{"formula": "GaInO4Zn", "sg": "P2/m, #10", "case": "vacancy–Sn complex (V_{Ga}–Sn_{In}), Ga/Zn row ordering, q = -1, S = 1/2, In site (6 × O, mean distance 2.19 Å), ~C1 symmetry", "xc": "r²SCAN on HSE06 geometries", "total gallium spin population [electrons]": -0.01, "total indium spin population [electrons]": 0.00, "total oxygen spin population [electrons]": 0.97, "total tin spin population [electrons]": 0.00, "total zinc spin population [electrons]": 0.04}
{"formula": "wurtzite GaN", "sg": "P63mc, #186", "case": "Ga on the N site (Ga_{N}), q = +2, S = 1, approx. C3v", "xc": "DD-PBE0 on HSE06 geometries", "total gallium spin population [electrons]": 1.32, "total nitrogen spin population [electrons]": 0.68}
{"formula": "beta-Ga2O3", "case": "vacancy–N complex (V_{O}–N_{O}), charge state +2, total spin 1/2, O sites with CN = 4 (avg. O–Ga 2.01 Å) and CN = 3 (avg. 1.87 Å), point group ≈ C1", "xc": "r²SCAN on HSE06 geometries", "total gallium spin population [electrons]": -0.01, "total nitrogen spin population [electrons]": 0.86, "total oxygen spin population [electrons]": 0.15}